First-principles data

We ran r2SCAN on interstitial boron at the commensurate Ru(0001)/NiAl(110) interface (one solute atom per 0.93 nm², matched at 8:15 surface cells, rotated by 30°, Ru strained by -0.2% and -2.2%) (remark: not checked against measurements; an idealized interface, with no sites tried inside the Ru; the conductor would break within itself first) and found that its surface segregation energy of an interstitial solute from bulk NiAl onto the NiAl fracture surface (< 0 when bound) is -2.35 eV.
We ran r2SCAN on interstitial hydrogen at the coincidence boundary between NiAl(110) and the Ta-terminated (0001) surface of WC-type TaN (one solute atom per 1.51 nm², matched at 13:20 surface cells, rotated by 16.1°, TaN strained by 1.5% and -0.6%) (remark: not checked against measurements; an idealized interface, with no sites tried inside the TaN; the host has moments that may be an artifact; the conductor would break within itself first) and found that its free-surface segregation energy from an interstitial site in bulk NiAl (negative if bound), solute on the TaN fracture surface is -2.24 eV.